DFT results

Calculations on W2C (Pbcn) with WC yield a DOS within ~0.4 eV of EF of 0.472 states/eV per atom. Calculations on TaWMoAs3 (No. 187) with DFT (PBEsol) yield a DOS within ~0.4 eV of EF of 0.473 states/eV per atom.